[r²SCAN] amorphous Ga-Zn-O with Ga:Zn = 5:1, O atom (bonded to 3 Ga; 1.85 Å from the defect) at an O vacancy (charge +2; the missing O was bonded to 3 Ga; nearest metals Ga at 1.8 Å, Ga at 1.9 Å, Ga at 2.6 Å, Ga at 3.2 Å and Ga at 3.3 Å) (remark: such values missed their lab check; a learned potential made the glass; includes a lasting rearrangement of the glass): ¹⁷O QCC (C_Q) = 5.40 MHz, EFG tensor asymmetry = 0.39